Calculated properties

compound; symmetry; case; method; remark; result
gas-phase dissociative electron attachment e⁻ + Mg(OEt)2 → Mg(OEt)⁻ + OEt; -; -; CCSD(T)//ωB97X-D3(BJ); "not checked against measurements; a structure keeps a stray imaginary mode"; 0 K thermochemical threshold energy 2.91 eV
gaseous GaFI2; -; name: fluorodiiodogallium; G0W0@ωB97X-D3(BJ)//ωB97X-D3(BJ); -; vertical ionization energy from occupied level 1 (counted from the HOMO, degenerate levels as one) 10.4 eV
hydroxylated monoclinic HfO2(-111), with 2.3 terminal OH and 2.3 bridging OH per nm²; -; "O atom (bonded to C and Hf; one of 2 alike) of intact adsorbed Hf(OiPr)4, coverage 0.57 per nm²"; PBEsol ΔSCF on r2SCAN+rVV10 geometries; not checked against measurements; core-level O 1s binding-energy shift (relative to O bonded to C and Hf in gaseous Hf(OiPr)4) -0.70 eV
organosilicate glass (SiCOH) with one methyl group to each Si (modelled as Si22C22O33H66); -; reaction Si-CH3 + CH3OH → Si-OCH3 + CH4 of one molecule with one Si-CH3 bond, at one 1.85 Å bond picked for a low transition state, with the attacked Si bonded to 2 O and 2 C, and the leaving C to 3 H and 1 Si at angles of 111°, 111° and 112° to the bond, with the molecule beside it, before it reacts; r2SCAN+rVV10; the glass is a bond-switching model; "Si···C separation of the attacked centre and the leaving atom 1.85 Å; separation between the Si under attack and the incoming molecule's O 4.14 Å; distance between the O of the molecule and the transferred H 0.97 Å; distance between the leaving-group carbon and the transferring hydrogen 3.50 Å"
reactant complex of the gas-phase protolysis Ir(acac)(CO)2 + CH3CH(CH3)OH → Ir(CH3CH(CH3)O)(CO)2 + Hacac; -; "singlet; Hacac: acetylacetone (enol), acac: acetylacetonate"; PW6B95-D3(BJ)//ωB97X-D3(BJ); not checked against measurements; H − H(separated reactants) at 298 K -23.4 kJ/mol
wurtzite BeO; P63mc; B on Be's site, net spin 0 μB at charge -1 and 1 μB at charge -2; HISS; "it has rearranged away from the named sites; one charge is never the lowest (negative U); from an extrapolated curve; such values missed their lab check"; Franck–Condon energy EFC in final charge state -2, from the ground-state geometry of initial charge state -1 4.34 eV
antipolar orthorhombic (Pbca) ZrO2 with Ca on 3.12% of the cation sites and W on 3.12% of the cation sites; -; stress-free, one quasi-random Zr30CaWO64 cell; r2SCAN+rVV10; -; volume per cation 33.68 Å^3
gaseous AsPhCl2; -; name: dichloro(phenyl)arsine; binary-encounter-Bethe (BEB) theory on G0W0 levels//ωB97X-D3(BJ); not checked against measurements; "k_ion (Maxwellian electrons, kBT = 2 eV) 6.9e-16 m³/s; k_ion (Maxwellian electrons, kBT = 3 eV) 5.6e-15 m³/s; k_ion (Maxwellian electrons, kBT = 5 eV) 3.6e-14 m³/s; k_ion (Maxwellian electrons, kBT = 10 eV) 1.8e-13 m³/s"
hydroxylated m-ZrO2(-111) slab carrying 2.3 terminal OH, 2.3 bridging OH and 2.3 H2O per square nanometre; -; reaction O-H* + AlCl3 → O-AlCl2* + HCl (first ligand exchange), calculated in a cell of 1.33 square nanometers; rev-vdW-DF2//r2SCAN+rVV10; "not checked against measurements; other bonds change too"; "final-state energy with the by-product desorbed, referenced to the isolated reactants -1.79 eV; reaction energy ΔEr before product desorption, referenced to the separated reactants -2.43 eV; energy required to desorb the gaseous product 0.64 eV"
solid Al(C14H23N2O2)(Me)2 (C14H23N2O2 has SMILES CC(C1=NC(C(C)C)CO1)=C1[N-]C(C(C)C)CO1); -; molecular crystal, P212121, Z = 8 (primitive cell); rev-vdW-DF2; -; "mean bond length ⟨d(Al–N)⟩ 1.916 Å; mean bond length ⟨d(Al–C)⟩ 1.984 Å; shortest O···H contact between neighbouring molecules 2.35 Å; closest intermolecular H···H contact 2.14 Å; closest intermolecular C···C contact 3.33 Å"
chlorine transfer from cyclo[CH(SiCl3)CHCHCHCH]* to the Si-terminated ZrSi2(021) surface (axes c < a < b), giving cyclo[CH(SiCl2)CHCHCHCH]* + Cl*; -; -; harmonic transition-state theory on r2SCAN+rVV10//rev-vdW-DF2; "the same calculation in rev-vdW-DF2 missed its lab check on barriers; DFT didn't follow the whole path"; "lg(k_fwd/s⁻¹) at 200 °C -2.5; lg(k_fwd/s⁻¹) at 300 °C 0.1; lg(k_fwd/s⁻¹) at 400 °C 1.9; log10 of the backward rate constant in site⁻¹ s⁻¹ at 300 °C and unit coverages -7.2; log10 of the reaction probability per gas-surface collision at 300 °C -4.7"
gas-phase abstraction Rh(cod)Cp + Br → Rh(cyclo[CH2CH2CHCHCH2CHCHCH])Cp + HBr; -; cod: 1,5-cyclooctadiene; ωB97X-D3(BJ); -; "length of the reacting C–H bond in the first reactant 1.10 Å; Mayer bond order of the reacting C-H bond in the first reactant 0.93; net charge on the Rh atom in reactant 1 by Hirshfeld partitioning 0.35 e; partial charge on the reacting carbon atom of the first reactant (Hirshfeld) -0.08 e"